Formula; Space group; System; Method; Remark; Result
monoclinic CsYMo2O8(101); P2/c, No. 13; O termination above O and 2 O; r²SCAN; -; "filled surface states above valence top 0.29 eV; tensile surface stress averaged over directions 0.4 N/m"
monoclinic HfTiO4 (hafnium titanate); P2/c, No. 13; (010) slab, 2 O termination above Ti; r²SCAN; -; "filled surface states above valence top 0.75 eV; tensile surface stress averaged over directions 4.6 N/m"
monoclinic Y2(CN2)3 (yttrium cyanamide); C2/m, No. 12; (010) slab, Y2(CN2)3 termination above Y2(CN2)3; r²SCAN; -; "filled surface states above valence top 0.33 eV; empty surface states below conduction bottom 0.17 eV; tensile surface stress averaged over directions 0.0 N/m"
BaAl4S7; Pmn21; (010) surface, ending in BaS3 over 2 Al; r²SCAN; -; "filled surface states above valence top 1.06 eV; tensile surface stress averaged over directions 0.0 N/m"
pseudobrookite iron(III) titanate(100); -; half a plane of Fe2TiO5 termination above Fe2TiO5; r2SCAN+U; -; "filled surface states above valence top 0.14 eV; empty surface states below conduction bottom 0.22 eV; tensile surface stress averaged over directions 2.3 N/m"
orthorhombic YZr2F11(100); Ibam, No. 72; F (out of ZrF) termination above 2 F, Zr (out of ZrF) and 2 F; r²SCAN; -; "filled surface states above valence top 0.89 eV; tensile surface stress averaged over directions -0.7 N/m"
Cs2MoS4; Pnma; (101) surface, ending in 2 S over Cs; r2SCAN+rVV10; -; "filled surface states above valence top 0.46 eV; tensile surface stress averaged over directions 0.0 N/m"
orthorhombic MgCuP(001); Pnma, No. 62; Mg termination above P; r²SCAN; -; "filled surface states above valence top 0.16 eV; tensile surface stress averaged over directions -0.2 N/m"
euclase (BeAlSiO4(OH)); -; (001) slab, H termination above O; r²SCAN; -; "filled surface states above valence top 1.28 eV; empty surface states below conduction bottom 0.74 eV; tensile surface stress averaged over directions 1.3 N/m"
parawollastonite (CaSiO3); P21/c; (001) surface, ending in O over Ca and SiO; r²SCAN; -; "filled surface states above valence top 0.47 eV; empty surface states below conduction bottom 0.25 eV; tensile surface stress averaged over directions 0.5 N/m"
triclinic K2S2O8 (potassium peroxodisulfate); P-1, No. 2; (100) slab, K termination above O; r²SCAN; -; "filled surface states above valence top 0.14 eV; tensile surface stress averaged over directions -0.3 N/m"
anti-Ruddlesden-Popper Sr4P2O; I4/mmm; (001) surface, ending in Sr over P; r2SCAN+rVV10; -; "filled surface states above valence top 0.30 eV; tensile surface stress averaged over directions 1.1 N/m"
Na5H29I2O24; P-1; (101) surface, ending in 3 H over H; r2SCAN+rVV10; -; "filled surface states above valence top 0.30 eV; tensile surface stress averaged over directions 0.5 N/m"
PbCl2-type europous chloride(100); -; Cl termination above Cl; r2SCAN+rVV10; -; "filled surface states above valence top 0.38 eV; tensile surface stress averaged over directions 0.4 N/m"
monoclinic Y2MgHfO6(111); P2_1/c, No. 14; O termination above 2 O, O and O; r²SCAN; -; "filled surface states above valence top 0.56 eV; empty surface states below conduction bottom 0.39 eV; tensile surface stress averaged over directions 0.9 N/m"
2H-silver gallate(10-10); P6_3/mmc, No. 194; AgO2 termination above 2 Ga; r²SCAN; -; "filled surface states above valence top 0.26 eV; tensile surface stress averaged over directions 1.7 N/m"
ZnWO4; P2/c; (110) surface, ending in O over O; r²SCAN; -; "filled surface states above valence top 0.26 eV; tensile surface stress averaged over directions 2.0 N/m"
orthorhombic Bi2TeO6(110); Cmce, No. 64; half a plane of TeO2 termination above O; r²SCAN; -; "filled surface states above valence top 0.57 eV; tensile surface stress averaged over directions 0.2 N/m"
orthorhombic Ca3C3Cl2(100); Cmcm, No. 63; Ca3C3Cl2 termination above Ca3C3Cl2; r²SCAN; -; "filled surface states above valence top 0.71 eV; tensile surface stress averaged over directions 0.3 N/m"
tetragonal MnInAlSe4(001); I-4, No. 82; half a plane of Al termination above 2 Se; r2SCAN+rVV10; -; "filled surface states above valence top 1.29 eV; tensile surface stress averaged over directions -0.1 N/m"
orthorhombic Li3TaO4 (trilithium tantalate); Pmn2_1, No. 31; (230) slab, LiO (out of Li3TaO4) termination above Li2TaO3 (out of Li3TaO4) and Li3TaO4; r²SCAN; -; "filled surface states above valence top 0.13 eV; empty surface states below conduction bottom 0.19 eV; tensile surface stress averaged over directions -0.2 N/m"
orthorhombic La3GaO6(110); Cmc2_1, No. 36; O termination above La, O and Ga; r²SCAN; -; "filled surface states above valence top 0.14 eV; empty surface states below conduction bottom 0.62 eV; tensile surface stress averaged over directions 0.1 N/m"
monoclinic SbO(PO4); C2/c, No. 15; (11-1) slab, half a plane of Sb termination above O; r²SCAN; -; "filled surface states above valence top 1.48 eV; tensile surface stress averaged over directions -0.2 N/m"
monoclinic CaTi2F10(10-2); C2, No. 5; F termination above F and CaTi2F6; r²SCAN; -; "filled surface states above valence top 0.40 eV; empty surface states below conduction bottom 0.34 eV; tensile surface stress averaged over directions -0.2 N/m"
BaSc2Si3O10; P21/m; (001) surface, ending in 2 O (out of BaO2) over Ba (out of BaO2) and Si2O2; r²SCAN; -; "filled surface states above valence top 0.72 eV; empty surface states below conduction bottom 0.19 eV; tensile surface stress averaged over directions 1.5 N/m"
pyrochlore Mn2Sc2O7(110); -; half a plane of O termination above half a plane of MnSc, half a plane of O and MnScO3; r2SCAN+U; -; "filled surface states above valence top 0.45 eV; empty surface states below conduction bottom 0.33 eV; tensile surface stress averaged over directions 2.1 N/m"
tetragonal KO3 (potassium ozonide); I4/mcm, No. 140; (101) slab, O termination above O and K2O2; r²SCAN; -; "filled surface states above valence top 0.49 eV; tensile surface stress averaged over directions 0.1 N/m"
hexagonal Ba5Er2Al2ZrO13(10-10); P6_3/mmc, No. 194; Al2O (out of Ba3Er2Al2O3) termination above half a plane of O, Ba3Er2O2 (out of Ba3Er2Al2O3) and 4 O; r²SCAN; 4f levels left out; "filled surface states above valence top 0.36 eV; empty surface states below conduction bottom 0.63 eV; tensile surface stress averaged over directions 0.8 N/m"
trigonal BaZn3(BO3)2F2(01-12); P-3, No. 147; ZnO2F termination above O; r²SCAN; -; "filled surface states above valence top 1.00 eV; tensile surface stress averaged over directions 0.2 N/m"
monoclinic Sr6Mg7H26(010); C2/m, No. 12; half a plane of Mg2H16 termination above Sr6Mg5H10; r²SCAN; -; "filled surface states above valence top 0.10 eV; tensile surface stress averaged over directions 0.9 N/m"
ceria (ceric oxide); Fm-3m, No. 225; (110) slab, half a plane of CeO2 termination above CeO2; r²SCAN; -; "filled surface states above valence top 0.14 eV; tensile surface stress averaged over directions 1.9 N/m"
NiMoO4; Cmcm; (110) surface, ending in O over Mo and 3 O; r2SCAN+U; -; "filled surface states above valence top 0.77 eV; tensile surface stress averaged over directions 0.3 N/m"